Relaxed structures from a DFT study of the aqueous cleavage of the Sn-O bond of Sn(OH)3-OSn(OH)3 (a cluster model of SnO2) by HF2⁻; 6 further explicit waters

They can include metastable forms and fragments. Learned potentials proposed many of the starting structures.

The products' complex (2 F, 19 H, 13 O and 2 Sn atoms, charge -1, singlet), relaxed in B3LYP-D4 in a continuum of water:
36
pbc="F F F"
O 2.001 2.236 0.519
Sn 1.083 1.066 2.175
O 2.982 0.893 2.912
O -0.781 1.463 1.111
O 0.063 -0.085 3.539
Sn -1.714 -1.327 -1.699
O -1.171 0.63 -1.309
O 0.27 -1.878 -1.002
O -2.355 -1.598 0.218
F -2.083 -3.29 -2.061
F -3.559 -0.796 -2.34
O 1.674 -1.722 -3.303
O 0.692 2.867 3.044
O -2.476 -0.093 2.449
O 1.346 1.383 -1.846
O -0.933 -1.162 -3.59
O 1.302 -0.536 0.911
H 1.755 1.938 -0.422
H 2.981 0.324 3.698
H -1.535 1.03 1.608
H -0.024 0.395 4.377
H 0.936 -1.864 -1.741
H -2.663 -2.509 0.338
H 0.399 1.094 -1.738
H -1.798 1.255 -1.707
H 1.879 -2.593 -3.675
H 1.412 3.085 3.656
H 1.793 3.184 0.576
H -1.65 -0.28 2.956
H -2.455 -0.714 1.674
H 0.745 -1.521 -3.6
H 1.334 2.064 -2.535
H -1.372 -1.786 -4.19
H -0.88 1.117 0.16
H 0.645 -1.308 -0.239
H 2.159 -0.959 1.079

An intermediate (2 F, 19 H, 13 O and 2 Sn atoms, charge -1, singlet), relaxed in B3LYP-D4 in a continuum of water:
36
pbc="F F F"
O 1.219 0.195 -2.372
Sn -0.064 -1.045 -1.352
O 1.635 -1.236 0.061
O 0.646 -2.705 -2.265
O -0.722 0.496 -0.066
Sn -0.611 0.732 2.065
O 2.145 2.17 -0.667
O -0.53 -1.31 2.371
O 1.421 0.827 1.685
F -0.322 1.121 4.027
F -0.817 2.745 1.772
O 3.638 -0.884 -1.732
O -1.691 -0.845 -2.543
O -3.555 -1.26 0.409
O -0.452 3.136 -0.886
O -2.639 0.548 2.201
O -1.128 -2.28 0.09
H 0.843 0.496 -3.214
H 1.666 -0.476 0.725
H 0.16 -3.49 -1.97
H -0.687 1.38 -0.509
H 0.358 -1.573 2.659
H 1.954 0.86 2.494
H -0.658 3.267 0.063
H 4.265 -0.194 -1.466
H 2.484 -1.19 -0.455
H -2.347 -0.265 -2.126
H 2.903 -0.402 -2.184
H -3.274 -0.581 1.084
H -4.194 -1.827 0.866
H 1.878 1.475 -1.315
H 0.521 2.973 -0.881
H -3.071 1.408 2.079
H 1.955 1.755 0.205
H -2.097 -2.007 0.106
H -0.83 -2.013 1.037

An intermediate (2 F, 19 H, 13 O and 2 Sn atoms, charge -1, singlet), relaxed in B3LYP-D4 in a continuum of water:
36
pbc="F F F"
O 2.023 1.074 -2.04
Sn 0.715 -0.442 -1.67
O 2.325 -1.556 -0.727
O 1.117 -1.603 -3.282
O 0.364 0.469 0.19
Sn 0.66 -0.122 2.216
O -3.203 0.577 1.024
O -1.185 0.579 2.738
O 2.512 -0.853 1.658
F 1.507 1.722 2.463
F 1.07 -0.56 4.149
O -2.958 -1.032 -1.215
O -0.987 0.452 -2.401
O 3.033 2.393 0.195
O -1.58 2.296 -0.468
O -0.085 -1.983 1.757
O -0.519 -2.047 -0.803
H -2.296 1.835 0.021
H 2.468 -1.295 0.282
H 0.441 -1.476 -3.966
H -0.284 1.213 0.092
H -1.127 1.436 3.188
H 3.196 -0.17 1.737
H 2.207 -2.52 -0.763
H -3.119 -0.516 -0.39
H -2.449 -0.409 -1.785
H -0.905 0.661 -3.345
H 2.697 0.806 -2.683
H 2.661 1.895 -0.571
H 2.468 2.156 0.956
H -4.026 0.749 1.503
H -1.497 1.782 -1.306
H -0.904 -2.166 2.244
H -2.477 0.544 1.713
H -1.486 -1.809 -0.918
H -0.377 -2.082 0.207

An intermediate (2 F, 19 H, 13 O and 2 Sn atoms, charge -1, singlet), relaxed in B3LYP-D4 in a continuum of water:
36
pbc="F F F"
O -1.375 -1.582 1.48
Sn -2.046 -0.669 -0.395
O -2.364 0.547 -1.995
O -1.836 -2.457 -1.309
O 0.012 -0.189 -0.61
Sn 1.782 -1.342 -0.635
O 2.511 0.057 0.895
O 3.579 -2.285 -0.636
O 0.998 -2.434 0.921
F 0.897 -2.578 -1.994
F -1.245 0.358 3.098
O -0.348 3.001 0.21
O -3.969 -1.076 0.105
O 0.861 2.094 -2.066
O 0.927 1.555 2.232
O 2.412 -0.051 -2.089
O -2.178 1.144 0.877
H -0.444 -1.964 1.333
H -3.309 0.747 -2.077
H -0.917 -2.574 -1.622
H 0.128 0.648 -1.108
H 3.6 -2.975 0.045
H 0.948 -3.375 0.69
H -1.881 0.933 1.821
H -0.545 3.949 0.188
H 0.102 2.784 -0.642
H -4.391 -0.299 0.502
H -1.291 -0.895 2.218
H 0.386 2.129 -2.91
H 1.556 1.383 -2.169
H 3.113 -0.353 1.538
H 1.839 0.624 1.435
H 3.378 0.034 -2.083
H 0.146 1.074 2.616
H -1.571 1.873 0.57
H 0.534 2.164 1.567

The products' complex (2 F, 19 H, 13 O and 2 Sn atoms, charge -1, singlet), relaxed in B3LYP-D4 in a continuum of water:
36
pbc="F F F"
O 1.588 0.024 -2.943
Sn 0.291 -1.134 -1.844
O 1.617 -1.175 -0.272
O 0.934 -2.961 -2.482
O -0.555 0.748 -1.03
Sn -0.574 0.155 2.83
O 1.29 2.514 -0.128
O -0.333 2.092 3.391
O -1.825 0.651 1.245
F 0.673 -0.515 4.285
F -2.156 -0.131 4.063
O -3.458 -0.967 -0.144
O -1.254 -1.11 -3.17
O 3.187 1.851 -1.879
O -0.642 -1.758 2.106
O 1.209 0.487 1.632
O -1.042 -2.088 -0.408
H 1.198 0.281 -3.793
H 1.363 -0.213 0.895
H -0.886 2.288 4.163
H 0.12 1.447 -0.826
H 2.621 1.142 -2.303
H -2.192 1.539 1.379
H -1.075 0.664 -0.164
H -4.044 -1.491 0.423
H -2.983 -0.345 0.469
H -1.746 -0.278 -3.098
H 1.14 3.468 -0.057
H 0.501 -3.199 -3.316
H 3.938 1.381 -1.487
H 2.073 2.379 -0.732
H 0.046 -2.308 2.509
H 1.234 1.352 1.144
H 2.525 -1.042 -0.586
H -1.986 -1.768 -0.453
H -0.799 -1.978 0.579

The reactants' complex (2 F, 19 H, 13 O and 2 Sn atoms, charge -1, singlet), relaxed in B3LYP-D4 in a continuum of water:
36
pbc="F F F"
O -1.669 -1.669 0.975
Sn -2.04 -0.152 -0.543
O -1.96 1.574 -1.654
O -2.183 -1.571 -1.957
O 0.079 -0.018 -0.67
Sn 1.845 -1.002 0.013
O 2.759 0.738 -0.558
O 3.592 -1.734 0.751
O 0.68 -2.579 0.611
F 0.164 -2.179 -3.256
F -0.903 -0.33 3.008
O -0.716 3.28 0.015
O -4.036 -0.234 -0.214
O 1.382 -0.068 1.943
O 1.697 2.496 1.212
O 2.051 -1.909 -1.877
O -1.91 1.175 1.243
H -0.787 -2.151 0.775
H -2.848 1.845 -1.933
H -1.322 -1.75 -2.392
H 0.319 0.734 -1.236
H 3.473 -2.647 1.056
H 0.783 -3.33 0.006
H -1.48 0.721 2.034
H -1.117 4.161 0.067
H -1.166 2.808 -0.738
H -4.296 0.402 0.469
H -1.475 -1.247 1.868
H 0.48 -0.243 2.373
H 1.433 0.924 1.826
H 3.723 0.644 -0.518
H 2.179 2.038 0.479
H 2.77 -1.514 -2.396
H 1.048 -2.038 -2.614
H -1.417 2.008 1.035
H 0.867 2.815 0.797

The reactants' complex (2 F, 19 H, 13 O and 2 Sn atoms, charge -1, singlet), relaxed in B3LYP-D4 in a continuum of water:
36
pbc="F F F"
O 2.163 -1.585 1.686
Sn -0.02 -1.445 1.397
O 0.109 0.401 2.27
O -0.379 -2.291 3.204
O 0.484 -0.555 -0.456
Sn 1.755 1.035 -1.031
O 2.691 2.766 -1.495
O 0.863 2.179 0.585
O -0.015 1.677 -2.186
F -1.149 -0.567 -2.458
F -1.244 3.093 -0.479
O -2.945 -1.959 -1.282
O -2.089 -0.999 0.999
O -2.838 1.502 0.811
O 2.428 0.013 -2.644
O 3.135 0.311 0.315
O -0.131 -3.244 0.475
H 2.541 -2.428 1.383
H 0.021 2.636 0.26
H -0.489 -3.251 3.114
H -0.199 -0.696 -1.174
H 0.568 1.529 1.315
H -0.563 0.85 -2.392
H 0.62 0.367 3.094
H -0.595 2.271 -1.608
H -2.307 -1.414 -1.831
H -2.326 -0.015 0.947
H 3.509 1.017 0.867
H -2.457 -1.415 0.153
H -2.947 1.897 1.689
H -3.829 -1.629 -1.502
H 2.053 -0.881 -2.667
H 2.637 -0.832 1.154
H 3.131 2.693 -2.356
H 0.045 -3.153 -0.475
H -2.232 2.123 0.316

An intermediate (2 F, 19 H, 13 O and 2 Sn atoms, charge -1, singlet), relaxed in B3LYP-D4 in a continuum of water:
36
pbc="F F F"
O 0.484 -2.134 0.071
Sn -1.059 -1.281 -1.173
O -1.397 -3.054 -2.096
O 0.487 -0.755 -2.387
O -0.429 0.812 0.012
Sn 1.445 1.251 1.317
O -2.665 0.969 1.363
O 2.124 2.337 -0.274
O 0.487 0.195 2.772
F 2.982 1.773 2.514
F 0.408 2.897 1.867
O -0.578 -2.222 2.497
O -2.329 -0.05 -2.176
O 2.972 0.127 -1.912
O -0.054 2.714 -1.764
O 2.302 -0.502 0.698
O -2.387 -1.484 0.373
H 1.257 -1.475 0.294
H -2.173 -3.494 -1.715
H 0.152 -0.202 -3.111
H -0.426 1.517 -0.712
H 2.609 1.751 -0.888
H -0.102 0.779 3.274
H -0.518 3.539 -1.553
H -0.177 -1.324 2.685
H -1.257 1.004 0.562
H -3.174 0.022 -1.705
H 0.121 -2.363 0.973
H 3.599 -0.307 -2.509
H 2.07 -0.232 -2.141
H -2.769 0.03 1.041
H 0.823 2.774 -1.294
H 2.769 -0.363 -0.156
H -3.351 1.479 0.906
H -1.979 -1.91 1.151
H -0.268 -2.818 3.194
